First-principles data

When Rh1 Sn1 Ti1 (space group Cm) (at 600 K) is calculated with r2SCAN meta-GGA, the lattice thermal conductivity (a) is 4.0 W/(m K), the lattice thermal conductivity (b) is 4.5 W/(m K) and the lattice thermal conductivity (c) is 3.1 W/(m K). When Cu1 Rh1 S4 Sn1 (space group Imma) (at 600 K) is calculated with r2SCAN meta-GGA, the cubic forces at classical thermal displacements percent of harmonic is 22, the four phonon percent of heat carrying phonons scattering is 15 and the tunnelling percent of conductivity is 7. When electrons as charge carriers in Ag1 Nb1 Rb2 S4 (space group Fddd) is calculated with r2SCAN with spin–orbit coupling, the Seebeck coefficient at 600 K (doping 1e+18 per cm³) is -765 μV/K, the Seebeck coefficient at 600 K (doping 1e+19 per cm³) is -566 μV/K, the Seebeck coefficient at 600 K (doping 1e+20 per cm³) is -368 μV/K and the Seebeck coefficient at 600 K (doping 1e+21 per cm³) is -168 μV/K. When F1 Se1 Te1 (space group P-1) (at 300 K) is calculated with r2SCAN+rVV10 (remark: metallic, and in good metals electrons carry most of the heat; the lattice part leaves out scattering by electrons, so may be too high), the lattice thermal conductivity (a) is 5.7 W/(m K), the lattice thermal conductivity (b) is 1.7 W/(m K) and the lattice thermal conductivity (c) is 1.6 W/(m K). We ran r2SCAN meta-GGA on B3 Cd5 Cl1 O9 (space group Cm) and found that its refractive indices for light polarised (at θ = 20° from z and φ = 180° from x) is 1.843, its refractive indices for light polarised (along b) is 1.897 and its refractive indices for light polarised (at θ = 70° from z and φ = 0° from x) is 1.932. When Cr1 Pa1 S6 Sr2 (space group P21/c) (at 600 K) is calculated with r2SCAN meta-GGA, the cubic forces at classical thermal displacements percent of harmonic is 25, the four phonon percent of heat carrying phonons scattering is 13 and the tunnelling percent of conductivity is 19. When alpha-PbO2-type GeO2 is calculated with r2SCAN meta-GGA, the highest polar longitudinal frequency is 807 cm-1. We ran DFT (PBEsol) on B4 Rh1 Y1 (space group Pbam) and found that its phonon energy below which half of the resistivity at 77 K lies is 22 meV. We ran HSE06 with spin–orbit coupling on mobile holes (h⁺) in F6 Sr2 Zn1 (space group Cmce) (remark: The holes are so heavy that they may hop rather than move in bands, which the calculation assumes) and found that its Seebeck coefficient at 600 K (doping 1e+18 per cm³) is 843 μV/K, its Seebeck coefficient at 600 K (doping 1e+19 per cm³) is 645 μV/K, its Seebeck coefficient at 600 K (doping 1e+20 per cm³) is 446 μV/K and its Seebeck coefficient at 600 K (doping 1e+21 per cm³) is 245 μV/K. When Sr-åkermanite (Sr2MgSi2O7) is calculated with r2SCAN meta-GGA, the vibrational free energy (50 K) is 80 meV/atom, the vibrational free energy (100 K) is 78 meV/atom, the vibrational free energy (200 K) is 69 meV/atom, the vibrational free energy (298 K) is 54 meV/atom, the vibrational free energy (600 K) is -28 meV/atom and the vibrational free energy (1000 K) is -189 meV/atom. We ran r2SCAN with spin–orbit coupling on electrons as charge carriers in Ga1 P1 and found that its Seebeck coefficient at 300 K (doping 1e+18 per cm³) is -524 μV/K, its Seebeck coefficient at 300 K (doping 1e+19 per cm³) is -328 μV/K, its Seebeck coefficient at 300 K (doping 1e+20 per cm³) is -147 μV/K and its Seebeck coefficient at 300 K (doping 1e+21 per cm³) is -56 μV/K. When mobile holes (h⁺) in 3R-Lu2CCl2 is calculated with r2SCAN with spin–orbit coupling (remark: The undoped crystal's own electrons and holes change the coefficient by 10 μV/K or more up to 10¹⁹ per cm³ at 900 K, and the second set's often at heavier doping and lower temperature too. Those values hang on the gap, and on giving electrons and holes the same relaxation time. r2SCAN usually makes a gap too narrow. HSE06 gives these bands a gap of 1.68 eV), the highest power factor over relaxation time (300 K) is 26 ×10¹⁰ W/(m K² s), the highest power factor over relaxation time (600 K) is 65 ×10¹⁰ W/(m K² s) and the highest power factor over relaxation time (900 K) is 80 ×10¹⁰ W/(m K² s). We ran r2SCAN meta-GGA on Zn2PtO4 (space group P4322) (at 600 K) and found that its lattice thermal conductivity within one 100 nm grain (a) is 4.2 W/(m K), its lattice thermal conductivity within one 100 nm grain (b) is 4.2 W/(m K) and its lattice thermal conductivity within one 100 nm grain (c) is 4.8 W/(m K). When Cs2Ge2S5 (space group C2/c) is calculated with r2SCAN+rVV10, the vibrational free energy (50 K) is 33 meV/atom, the vibrational free energy (100 K) is 27 meV/atom, the vibrational free energy (200 K) is 4 meV/atom, the vibrational free energy (298 K) is -30 meV/atom, the vibrational free energy (600 K) is -175 meV/atom and the vibrational free energy (1000 K) is -425 meV/atom. When electrons as charge carriers in Al6 O16 S1 Sr4 (space group I-43m) is calculated with r2SCAN with spin–orbit coupling, the Seebeck coefficient at 300 K (doping 1e+18 per cm³) is -406 μV/K, the Seebeck coefficient at 300 K (doping 1e+19 per cm³) is -215 μV/K and the Seebeck coefficient at 300 K (doping 1e+20 per cm³) is -69 μV/K. We ran r2SCAN+rVV10 on Cr1 S1 Se1 (space group P63mc) and found that its net moment is 0.00 μB per atom. We ran r2SCAN with spin–orbit coupling on Bi4 Mg5 Sr1 (space group P-3m1) (remark: The undoped crystal's own electrons and holes change the coefficient by 10 μV/K or more up to 10¹⁹ per cm³ at 300 K, up to 10²⁰ at 600 K and up to 10²⁰ at 900 K, and the second set's often at heavier doping and lower temperature too. Those values, of which some even have their sign reversed, hang on the gap, and on giving electrons and holes the same relaxation time. r2SCAN usually makes a gap too narrow. HSE06 gives these bands no gap) and found that its undoped conductivity over relaxation time (300 K) is 0.52 ×10¹⁸ per Ω m s, its undoped conductivity over relaxation time (600 K) is 2.7 ×10¹⁸ per Ω m s and its undoped conductivity over relaxation time (900 K) is 5.9 ×10¹⁸ per Ω m s. We ran r2SCAN meta-GGA on Ba1 Ca1 Cu1 O3 (space group C2/m) (at 300 K) and found that its lattice thermal conductivity within one 100 nm grain (a) is 2.9 W/(m K), its lattice thermal conductivity within one 100 nm grain (b) is 4.0 W/(m K) and its lattice thermal conductivity within one 100 nm grain (c) is 2.3 W/(m K). When CsNp(PO4)2 (space group P-3) is calculated with r2SCAN meta-GGA, the highest phonon frequency is 1254 cm-1, the mean phonon frequency is 427 cm-1, the Debye temperature of the mean phonon frequency is 820 K, the widest phonon gap is 188 cm-1, the zero point energy is 79.5 meV/atom and the isochoric specific heat at 298 K is 0.374 J/(g K). We ran r2SCAN meta-GGA on Ba1 O7 Si2 Zr1 (space group P21/c) (at 300 K) and found that its median free path (heat carriers) is 55 nm, its median speed (heat carriers) is 2.9 km/s and its median lifetime (heat carriers) is 16 ps. We ran r2SCAN meta-GGA on K2 O9 Si4 (space group P63/m) and found that its rms displacement along one axis at 298 K (K) is 0.116 Å, its rms displacement along one axis at 298 K (Si) is 0.062 Å and its rms displacement along one axis at 298 K (O) is 0.088 Å. We ran DFT (PBEsol) on Ge2 Rh4 Y1 (space group Pnma) and found that its plasma energy is 2.0 eV, its root mean square Fermi speed is 0.24 ×10⁶ m/s, its coupling weighted logarithmic mean phonon energy is 13 meV, its coupling weighted root mean square phonon energy is 16 meV, its lambda times mean square phonon energy is 72 meV² and its phonon energy below which half of lambda lies is 13 meV. We ran r2SCAN+U on Ca1 Co1 O6 Te1 (space group C2) and found that its highest phonon frequency is 733 cm-1, its highest longitudinal phonon frequency at gamma is 728 cm-1, its mean phonon frequency is 407 cm-1, its Debye temperature of the mean phonon frequency is 780 K, its widest phonon gap is 87 cm-1 and its zero point energy is 75.6 meV/atom. When Gd2 Mo1 O12 Se3 (space group P-1) is calculated with r2SCAN meta-GGA, the rms displacement at 298 K (Se, a) is 0.074 Å, the rms displacement at 298 K (Se, b) is 0.072 Å, the rms displacement at 298 K (Se, c) is 0.081 Å, the rms displacement at 298 K (O, a) is 0.092 Å, the rms displacement at 298 K (O, b) is 0.097 Å and the rms displacement at 298 K (O, c) is 0.097 Å.